{"compound": "flake-C10 adsorbed on Mo(321)", "system": "flake-C10: two fused rings of six bare carbon atoms", "method": "rev-vdW-DF2", "d(C_ads–Mo_surf), shortest [angstrom]": 2.16, "longest C–C bond in the adsorbed species [angstrom]": 1.50}